First-principles data

[r²SCAN ΔSCF on r²SCAN+rVV10 geometries] bare alpha-Al2O3 (0001), surface Al atom (bonded to 3 O, and to F of the adsorbate; 0.3 Å above the adsorbate-free surface's top heavy atom; one of 2 alike) beside the adsorbed product of the step MoF6 → MoF5* + F*, coverage = 0.73/nm2 (remark: its lab check passed, but had no case like this; the product may have lower forms): core-level Al 2p3/2 binding-energy shift (relative to the substrate's own line) = 0.43 eV, initial-state part of the Al 2p3/2 shift (relative to the substrate's own line) = 0.03 eV, final-state (screening) part of the Al 2p3/2 shift (relative to the substrate's own line) = 0.40 eV